La2GeI2 in P-3m1, 2D sheet, 3 layers thick
functional: HSE06+D3(BJ)
electron effective mass: 0.27 m_e